Computed values

formula  symmetry  case  method  remark  result
monoclinic Ca6SeTe5  C2/m, #12  -  GLLB-SC  -  hole mass (harmonic mean over directions) 0.412 m_e
tetragonal strontium titanium oxide  I4/mcm, #140  -  DFT-HSE06  doubtful  hole mass (harmonic mean over directions) 1.158 m_e
cubic ReRb2I6  Fm-3m, #225  -  r2SCAN+SOC  not the ground state  hole mass (harmonic mean over directions) 0.970 m_e; largest spin moment on one atom 2.438 μB; largest orbital moment on one atom, in size 0.094 μB
monoclinic V2CdZnO7  C2, #5  -  DFT (LDA)  doubtful  hole mass (harmonic mean over directions) 2.269 m_e
Cs2Ga2AsPO  Cm  -  DFT-r2SCAN  doubtful  hole mass (harmonic mean over directions) 0.547 m_e
monoclinic ordered WS1.5Te0.5  P2/m, #10  sheet, 2 layers  rVV10  -  hole mass (harmonic mean over directions) 1.881 m_e
monoclinic PtHf4S10  C2/m, #12  sheet, 1 layer  r2SCAN+D3(BJ)  -  hole mass (harmonic mean over directions) 0.443 m_e
monoclinic SbSeO  C2, #5  -  rev-vdW-DF2  -  hole mass (harmonic mean over directions) 0.658 m_e
tetragonal MgSrBaS2I2  I4mm, #107  -  DFT (LDA)  -  hole mass (harmonic mean over directions) 0.788 m_e
monoclinic Pb6Se2SBr6  C2/m, #12  -  rev-vdW-DF2  -  hole mass (harmonic mean over directions) 0.528 m_e
monoclinic ordered AlP0.8As0.2  Cm, #8  -  TM  -  hole mass (harmonic mean over directions) 0.393 m_e
monoclinic Al2Li2SeS3  C2, #5  -  DFT-PBEsol  -  hole mass (harmonic mean over directions) 0.692 m_e; energy of mixing from LiAlS2 and LiAlSe2 in the I-42d structure 3.089 meV/atom
orthorhombic Ca3SO5  Imm2, #44  -  DFT-PBEsol  doubtful  hole mass (harmonic mean over directions) 4.062 m_e
monoclinic AlSc4YN6  C2/m, #12  -  DFT-HSE06  -  hole mass (harmonic mean over directions) 0.361 m_e
monoclinic Al4GaIn3As8  Pm, #6  -  DFT-PBEsol  -  hole mass (harmonic mean over directions) 0.118 m_e
hexagonal ordered GaTe0.5Se0.5  P63mc, #186  sheet, 3 layers  DFT-r2SCAN  -  hole mass (harmonic mean over directions) 0.205 m_e
orthorhombic AgMgCsS2  Cmme, #67  -  r2SCAN-L  doubtful  hole mass (harmonic mean over directions) 0.830 m_e
orthorhombic inverse perovskite Sr3SiO  -  -  DFT-PBEsol  doubtful: the gap is so narrow that the bands may be inverted  hole mass (harmonic mean over directions) 0.149 m_e
monoclinic KCs2HSe2O8  C2/m, #12  -  LAK  doubtful  hole mass (harmonic mean over directions) 5.619 m_e
monoclinic ordered AlAs0.75Sb0.25  Pm, #6  -  DFT-r2SCAN  -  hole mass (harmonic mean over directions) 0.289 m_e
rhombohedral YNa2KBr6  R3, #146  -  DFT-HSE06  doubtful  hole mass (harmonic mean over directions) 7.130 m_e
SrCaCd2P3  Cm  -  DFT-PBEsol  -  hole mass (harmonic mean over directions) 0.316 m_e; energy of mixing from Sr2Cd2P3 and Ca2Cd2P3 in the C2/m structure 6.776 meV/atom
monoclinic AlGa3Sc2N6  C2/m, #12  -  r2SCAN+SOC  doubtful  hole mass (harmonic mean over directions) 1.040 m_e
Mg2TiSiN4  Pmn21  -  revTPSS  -  hole mass (harmonic mean over directions) 1.310 m_e